Simulation summary

Within r2SCAN+rVV10, the band of the antisymmetric Zn-O stretch of O bonded to Al and two Zn (one mode per cell) at the reacting site after the step O-AlCl2* + H2O → O-AlCl(OH)* + HCl (earlier: AlCl3 monomer binds at O-H and loses Cl as HCl) on a-InGaZnO₄ terminated by OH at an areal density of 6.9 nm⁻² (1.2 nm² cell) (remark: one small patch, and a learned potential made the glass; the product may have lower forms) is found to have a bond length averaged over the stretching bonds of 1.943 Å.

Within r2SCAN+rVV10, the band of the B-O stretch of O bonded to B and Si (mixed with the symmetric B-O stretch of OH bonded to B; one mode per cell) at the reacting site before the step B-O-H* + HfCl4 → B-O-HfCl3* + HCl (earlier: BCl3 binds at O-H and loses Cl as HCl, then H2O replaces the grafted group's Cl with OH, releasing HCl (twice)) on hydroxylated (101) face of α-cristobalite SiO₂ with 4.9 OH nm⁻² present as single silanols (1.6 nm² cell) is found to have a bond length averaged over the stretching bonds of 1.356 Å, a longitudinal interatomic force constant (Cartesian IFC) of the bond of 29.8 eV/Å² and a contribution of the assigned motion to the band of 67 %.

The band of the Mo-O stretch of O bonded to Mo (one mode per cell) at the reacting site after the step O-H* + MoO2Cl2 → O-MoO2Cl* + HCl on hydroxylated monoclinic HfO2(001), with 7.6 bridging OH per nm² (1.1 nm² cell) was studied in rev-vdW-DF2 (remark: the product may have lower forms), where its bond length averaged over the stretching bonds equals 1.702 Å.

Within PBEsol, the band of the antisymmetric C-H stretch of CH2 bonded to C and Zn (mixed with the antisymmetric C-H stretch of CH3 bonded to C; one mode per cell) at the reacting site before the step ZnEt* → Zn* + Et* (earlier: ZnEt2 dissociates at its bond to Et) on bare Ru(0001) surface (1.0 nm² cell) is found to have a bond length averaged over the stretching bonds of 1.105 Å.

Within rev-vdW-DF2, the band of the Ge-P stretch of PH2 bonded to Ge (one mode per cell) at the reacting site after the step PH3(g) → PH2* + H* (at two bonded surface atoms (bare Ge and bare Ge)) on Si(110) slab with H atoms on the remaining surface sites (1.3 nm² cell) (remark: the product may have lower forms) is found to have a bond length averaged over the stretching bonds of 2.367 Å.